Bi₂Si₂Se₃I₂ (P3̄m1) was studied in r2SCAN+D4, where its net magnetic moment μ equals 0.00 μB/atom.